At the hybrid DFT (HSE06) level, TbFeO3 [Pnma] (remark: 4f moments left out) shows a largest atomic moment of 3.98 μB, a magnetisation of 0.00 T and a lead of parallel spins over the best other order of -192 meV per magnetic atom. Measurements on it find an ordered moment of 8.6 μB (for Tb, 1.5 K) and a saturation magnetisation of 0.013697 T (weak ferromagnetism of canted antiferromagnet). At the vdW-DF3-opt2 level, Y2OBr2 [R-3m] shows a volume of 21.9 Å³/atom.